Simulation summary

Calculations on a (21-30)-oriented surface of C2ReW in P63/mmc with r2SCAN meta-GGA yield a work function of 4.6 eV.
Calculations on HfO5Ti2 in Cc with r2SCAN+U yield a calculated least direct gap of 1.06 eV.
Calculations on LiMgGeNbO6 in R3 with GGA-PBEsol yield a formation energy of -2.4 eV/atom.
Calculations on ThCr2Si2-type Co2Si2Sr with r2SCAN meta-GGA yield a formation energy of -0.5 eV/atom.
With r2SCAN meta-GGA, we obtain for AuMn3 in P63/mmc a calculated band gap of 0.0 eV.
Calculations on F8TeTi in I-4 with r2SCAN+rVV10 yield a volume of 16 Å³/atom.
With r2SCAN+rVV10, we obtain for AuGeSe3 in P-1 a magnetic moment of 0.0 μB/atom.
With r2SCAN meta-GGA, we obtain for Ga4N5Y in R3m a calculated least direct gap of 2.03 eV.
Calculations on F2Na15O18ReSn4 in P2 with r2SCAN+rVV10 yield a density of 4.61 g/cm³, an energy above competing phases of 35 meV/atom and a cohesive energy of 4.33 eV/atom.
Calculations on As4Ba3Mo2 in F-43m with r2SCAN meta-GGA yield a volume of 36 Å³/atom.
Calculations on Ir8Ni8Sc6Si7 in Fm-3m (face: (1 1 1)) with r2SCAN meta-GGA yield a surface energy of the lowest termination of (111) of 1.69 J/m² and a work function of the lowest termination of (111) of 4.72 eV.
Calculations on GaO4Sc3 in P-3m1 with r2SCAN meta-GGA yield a magnetic moment of 0.0 μB/atom.
With r2SCAN meta-GGA, we obtain for Be3CMg2N2 in P63/mmc a magnetic moment of 0.0 μB/atom.
Calculations on Ca2Cd2Mg2NiO7 in R-3m with HSE06 hybrid DFT yield a calculated band gap of 2.6 eV.
With r2SCAN meta-GGA, we obtain for Co3NiSn2 in P21/m a density of 9.43 g/cm³, an energy above competing phases of 248 meV/atom, a cohesive energy of 4.05 eV/atom and a states at Fermi level of 0.47 per eV per atom.
Calculations on LiV6OF23 in Cm with r2SCAN+U+rVV10 yield a formation energy of -2.9 eV/atom.
Calculations on Cd4Na3S8V in P-4 with r2SCAN+rVV10 yield a formation energy of -0.9 eV/atom.
Calculations on N3SiTa in Cc with r2SCAN meta-GGA yield a volume of 12 Å³/atom.
Calculations on NiPd3 in P63/mmc with r2SCAN meta-GGA yield a largest atomic moment of 1.23 μB, a magnetisation of 0.43 T and a size of the spin polarisation at Fermi level of 70 %.
With r2SCAN+U, we obtain for Bi2Mo2O7 in Cc a density of 7.97 g/cm³ and an energy above competing phases of 4 meV/atom.
With r2SCAN+rVV10, we obtain for Rh3SbTe5 in Pnma a formation energy of -0.5 eV/atom.
Calculations on SnTi2Zn3 in P63/mmc with r2SCAN meta-GGA yield a magnetic moment of 0.0 μB/atom.
With r2SCAN meta-GGA, we obtain for Mn2NTi4 in Fd-3m a volume of 14 Å³/atom.
Calculations on Mg2ScSi2 in P21/m with r2SCAN meta-GGA yield a formation energy of -0.4 eV/atom.